crystal, space group, case, functional, remark, result
LiSbTe2, "R-3m, #166", -, PBEsol, doubtful, ε_s 100.7
Zr6CN5, "R32, #155", -, r2SCAN+rVV10, -, volume 12.5 A^3/atom
HfZrSnS6, R3, at 2 GPa, HSE06+D3(BJ), -, computed bandgap energy 0.95 eV
InGaSe2, "P3m1, #156", at a pressure of 1.5 GPa, PET-MAD-S 1.6+D3(BJ) (machine-learned potential), without LO-TO splitting, maximum zone-center phonon frequency (no LO-TO splitting) 274 cm^-1
Ge2Si3C2, R3m, -, PBEsol, -, elastic-constant Debye temperature T_D 420.2 K
SrZn, "R-3m, #166", -, r2SCAN+D3(BJ), -, electronic density of states near the Fermi level (within about 0.2 eV) 0.846 states/eV per atom; mean Fermi speed 4.127 10⁵ m/s
Cd2Zn3S2Se3, "Imm2, #44", under uniaxial strain of -0.75% in the [010] direction, r2SCAN, -, largest S–ligand distance in the first coordination shell 2.536 Å; ⟨ε_⊥⟩ 0.234 %
SrCaAu2Sb2, "Cm, #8", -, LDA, -, volume 25.8 A^3/atom
MgCdZn2TeSe3, "Cm, #8", shear strain of +0.75% between the [010] and [001] directions, PBEsol, doubtful, average electronic part of the relative permittivity 7.121; zero-frequency electronic refractive index (directional average) 2.668
HgMg3SeTe3, "P3m1, #156", -, HSE06, -, m_e* 0.13 m_e
CuAgZnSiTe4, "I-4, #82", -, r2SCAN, -, E_form -0.21 eV/atom
BaCa2Bi2, "P-3m1, #164", -, PBEsol+D3(BJ), -, direction-averaged hole mass m_h (harmonic mean) 0.334 m_e; Voigt–Reuss–Hill shear modulus 16.64 GPa; VRH-averaged elastic modulus E 42.60 GPa; elastic constant C11 56.37 GPa; elastic constant C12 25.97 GPa; elastic constant C13 24.93 GPa